B in place of one Mo atom in the top plane of the Mo(110) surface by rev-vdW-DF2 (remark: this method missed its lab check on pure metals) -> ΔE for host + BH3(g) → host with B in place of one Mo + 3/2 H2(g) + Mo(s) -0.48 eV, segregation energy relative to the equivalent site 4.4 Å below the surface (negative if this site is favored) -1.26 eV
Ru(10-11) with one Ru atom 0.3 Å below the surface replaced by Cl, relaxed Cl position: off-site by RPBE on rescaled rev-vdW-DF2 geometries (remark: the same calculation in rev-vdW-DF2 missed its lab check on pure metals) -> substitution energy of Cl for Ru (Cl referenced to gas-phase HCl minus ½ H2, Ru to solid Ru) -0.13 eV, segregation energy relative to the equivalent site 4.4 Å below the surface (negative if this site is favored) -5.00 eV
N-substituted hexagonal MoSi2(10-11) (one Mo site, 1.7 Å below the Si-terminated surface), N shifts off the site during geometry optimization by rev-vdW-DF2 (remark: this method missed its lab check on pure metals; metastable, as a structure with a displaced host atom lies lower) -> ΔE for host + NH3(g) → host with N in place of one Mo + 3/2 H2(g) + Mo(s) 2.51 eV, segregation energy relative to the equivalent site 4.6 Å below the surface (negative if this site is favored) -1.75 eV
N in place of one Al atom 4.0 Å below the Al-terminated Al3Ta(110) surface, N relaxes off the site by rev-vdW-DF2 (remark: this method missed its lab check on pure metals) -> ΔE for host + NH3(g) → host with N in place of one Al + 3/2 H2(g) + Al(s) 1.69 eV
Al in place of one Pt atom in the top plane of the Pt(111) surface by rev-vdW-DF2 (remark: this method missed its lab check on pure metals) -> formation energy of substitutional Al on the Pt site (referenced to the elemental solids) -2.55 eV, segregation energy relative to the equivalent site 4.6 Å below the surface (negative if this site is favored) 0.30 eV
P in place of one Pd atom 4.5 Å below the Pd(111) surface by r2SCAN+rVV10 on rescaled rev-vdW-DF2 geometries (remark: the same calculation in rev-vdW-DF2 missed its lab check on pure metals) -> ΔE for host + PH3(g) → host with P in place of one Pd + 3/2 H2(g) + Pd(s) -1.20 eV
Ag substituting for one Ir atom at a depth of 2.3 Å in Al/Ir-terminated IrAl(110) by rev-vdW-DF2 (remark: this method missed its lab check on pure metals) -> formation energy of substitutional Ag on the Ir site (referenced to the elemental solids) 1.58 eV, segregation energy relative to the equivalent site 4.4 Å below the surface (negative if this site is favored) -0.58 eV
single Ta_Al defect in the first atomic layer of CoAl(110) (Al/Co termination) by rev-vdW-DF2 (remark: this method missed its lab check on pure metals) -> formation energy of substitutional Ta on the Al site (referenced to the elemental solids) 0.59 eV, segregation energy relative to the equivalent site 4.1 Å below the surface (negative if this site is favored) -0.06 eV
CoSi(100) slab with one Pt atom substituted at the Co site 4.3 Å below its Co/Si-terminated surface by r2SCAN+rVV10 on rescaled rev-vdW-DF2 geometries (remark: the same calculation in rev-vdW-DF2 missed its lab check on pure metals; the slab may have a lower magnetic state; the clean slab may be magnetic) -> Pt-for-Co substitutional energy E_subst (reference states: pure solid Pt, pure ferromagnetic solid Co) 0.53 eV
P in place of one Ir atom 2.2 Å below the Ir(111) surface by r2SCAN+rVV10 on rescaled rev-vdW-DF2 geometries (remark: the same calculation in rev-vdW-DF2 missed its lab check on pure metals) -> ΔE for host + PH3(g) → host with P in place of one Ir + 3/2 H2(g) + Ir(s) 0.69 eV, segregation energy relative to the equivalent site 4.4 Å below the surface (negative if this site is favored) -0.58 eV
W_Cu defect 1.8 Å below the Cu(100) surface by BEEF-vdW on rescaled rev-vdW-DF2 geometries (remark: the same calculation in rev-vdW-DF2 missed its lab check on pure metals) -> formation energy of substitutional W on the Cu site (referenced to the elemental solids) 2.16 eV, segregation energy relative to the equivalent site 5.4 Å below the surface (negative if this site is favored) 0.03 eV
B substituting for one Si atom at a depth of 4.6 Å in Si-terminated NiSi2(111) by RPBE on rescaled rev-vdW-DF2 geometries (remark: the same calculation in rev-vdW-DF2 missed its lab check on pure metals) -> ΔE for host + BH3(g) → host with B in place of one Si + 3/2 H2(g) + Si(s) 0.73 eV
P_Ti defect 4.5 Å below the Ti(0001) surface by rev-vdW-DF2 (remark: this method missed its lab check on pure metals; magnetic, but relaxed without spin) -> ΔE for host + PH3(g) → host with P in place of one Ti + 3/2 H2(g) + Ti(s) -2.44 eV
Mo substituting for one Al atom at a depth of 5.8 Å in Al-terminated RuAl(100) by rev-vdW-DF2 (remark: this method missed its lab check on pure metals) -> formation energy of substitutional Mo on the Al site (referenced to the elemental solids) 0.61 eV
C in place of one Ti atom 1.3 Å below the Si-terminated C49-TiSi2(021) surface, axes a < c < b, C relaxes off the site by r2SCAN+rVV10 on rescaled rev-vdW-DF2 geometries (remark: the same calculation in rev-vdW-DF2 missed its lab check on pure metals; the real surface would probably be partly covered by its own adatoms) -> ΔE_sub for C replacing Ti, with μ(C) = E(CH4, gas) − 2 E(H2, gas) and μ(Ti) = E(solid Ti) per atom 5.15 eV, segregation energy relative to the equivalent site 4.5 Å below the surface (negative if this site is favored) -0.77 eV
As_Rh defect 3.7 Å below the Rh(100) surface by RPBE on rescaled rev-vdW-DF2 geometries (remark: the same calculation in rev-vdW-DF2 missed its lab check on pure metals) -> ΔE for host + AsH3(g) → host with As in place of one Rh + 3/2 H2(g) + Rh(s) -0.37 eV
Zn substituting for one Sc atom at a depth of 4.9 Å in Al/Sc-terminated Al3Sc(111) by rev-vdW-DF2 (remark: this method missed its lab check on pure metals) -> formation energy of substitutional Zn on the Sc site (referenced to the elemental solids) 2.79 eV
Ag in place of one Si atom 2.5 Å below the Ni/Si-terminated NiSi(111) surface, axes b < a < c by RPBE on rescaled rev-vdW-DF2 geometries (remark: the same calculation in rev-vdW-DF2 missed its lab check on pure metals) -> formation energy of substitutional Ag on the Si site (referenced to the elemental solids) 1.80 eV, segregation energy relative to the equivalent site 4.9 Å below the surface (negative if this site is favored) -0.02 eV
substitutional Pt at the Ni site 4.3 Å below the Al-terminated NiAl(100) surface by BEEF-vdW on rescaled rev-vdW-DF2 geometries (remark: the same calculation in rev-vdW-DF2 missed its lab check on pure metals; the clean slab may be magnetic) -> Pt-for-Ni substitutional energy E_subst (reference states: pure solid Pt, pure ferromagnetic solid Ni) -0.43 eV
TiSi(210) slab with one C atom substituted at the Si site 3.4 Å below its Si/Ti-terminated surface, axes b < c < a by r2SCAN+rVV10 on rescaled rev-vdW-DF2 geometries (remark: the same calculation in rev-vdW-DF2 missed its lab check on pure metals) -> ΔE_sub for C replacing Si, with μ(C) = E(CH4, gas) − 2 E(H2, gas) and μ(Si) = E(solid Si) per atom 2.95 eV, segregation energy relative to the equivalent site 5.0 Å below the surface (negative if this site is favored) -0.20 eV
Li-for-Ru substitution in amorphous Ru50Ta50, average over sites by RPBE on r2SCAN geometries (remark: not checked against measurements; a learned potential made the glass; only 2 sites gave a value) -> formation energy of the substitutional atom, bulk Li and Ru references 0.85 eV
W substituting for one Ti atom at a depth of 0.2 Å in Si/Ti-terminated Ti5Si3(0001) by RPBE on rescaled rev-vdW-DF2 geometries (remark: the same calculation in rev-vdW-DF2 missed its lab check on pure metals) -> formation energy of substitutional W on the Ti site (referenced to the elemental solids) 0.98 eV, segregation energy relative to the equivalent site 5.1 Å below the surface (negative if this site is favored) -0.05 eV
Ge in place of one Nb atom 3.3 Å below the Si-terminated NbSi2(10-12) surface by RPBE on rescaled rev-vdW-DF2 geometries (remark: the same calculation in rev-vdW-DF2 missed its lab check on pure metals; metastable, as a structure with a displaced host atom lies lower) -> formation energy of substitutional Ge on the Nb site (referenced to the elemental solids) 3.95 eV, segregation energy relative to the equivalent site 4.1 Å below the surface (negative if this site is favored) -0.36 eV
N in place of one Ta atom 0.9 Å below the N-terminated ε-TaN(10-11) surface, N relaxes off the site by RPBE on rescaled rev-vdW-DF2 geometries (remark: the same calculation in rev-vdW-DF2 missed its lab check on pure metals; metastable, as a structure with a displaced host atom lies over 1 eV lower) -> ΔE for host + NH3(g) → host with N in place of one Ta + 3/2 H2(g) + Ta(s) 3.94 eV, segregation energy relative to the equivalent site 3.3 Å below the surface (negative if this site is favored) -1.89 eV
O in place of one Ti atom 4.2 Å below the TiN(100) surface, O relaxes off the site by RPBE on rescaled rev-vdW-DF2 geometries (remark: the same calculation in rev-vdW-DF2 missed its lab check on pure metals; run without spin, though it may be magnetic) -> formation energy of substitutional O on the Ti site relative to H2O(g) − H2(g) and Ti(s) 6.49 eV
one carbon atom replacing aluminum in the outermost plane of the aluminum-terminated (110) face of gamma-TiAl, indexed on the four-atom unit cell, C moves off-site on relaxation by rev-vdW-DF2 (remark: this method missed its lab check on pure metals) -> ΔE_sub for C replacing Al, with μ(C) = E(CH4, gas) − 2 E(H2, gas) and μ(Al) = E(solid Al) per atom 2.27 eV, segregation energy relative to the equivalent site 5.5 Å below the surface (negative if this site is favored) -0.78 eV
V-for-Ta substitution in amorphous Ru50Ta50, average over sites by r2SCAN meta-GGA (remark: not checked against measurements; a learned potential made the glass; only 2 sites gave a value) -> formation energy of the substitutional atom, bulk V and Ta references 0.28 eV
substitutional Ge at the Ta site 3.3 Å below the Si-terminated TaSi2(10-12) surface by r2SCAN+rVV10 on rescaled rev-vdW-DF2 geometries (remark: the same calculation in rev-vdW-DF2 missed its lab check on pure metals; metastable, as a structure with a displaced host atom lies lower) -> formation energy of substitutional Ge on the Ta site (referenced to the elemental solids) 4.39 eV, segregation energy relative to the equivalent site 4.2 Å below the surface (negative if this site is favored) -0.41 eV
Pt in place of one Co atom in the top plane of the ferromagnetic Co(0001) surface by BEEF-vdW on rescaled rev-vdW-DF2 geometries (remark: the same calculation in rev-vdW-DF2 missed its lab check on pure metals) -> Pt-for-Co substitutional energy E_subst (reference states: pure solid Pt, pure ferromagnetic solid Co) -0.66 eV, segregation energy relative to the equivalent site 4.0 Å below the surface (negative if this site is favored) -0.58 eV
Y on Ru's site in amorphous Ru50Ta50, mean over sites by r2SCAN meta-GGA (remark: not checked against measurements; a learned potential made the glass; only 2 sites gave a value) -> formation energy of the substitutional atom, bulk Y and Ru references 2.13 eV
Rh on W's site in amorphous Ni55W45, mean over sites by RPBE on r2SCAN geometries (remark: not checked against measurements; a learned potential made the glass; only 1 site gave a value) -> formation energy of the substitutional atom, bulk Rh and W references -0.07 eV
Hf in place of one Ir atom 0.8 Å below the Si-terminated IrSi(011) surface, axes b < a < c by r2SCAN+rVV10 on rescaled rev-vdW-DF2 geometries (remark: the same calculation in rev-vdW-DF2 missed its lab check on pure metals) -> formation energy of substitutional Hf on the Ir site (referenced to the elemental solids) 0.24 eV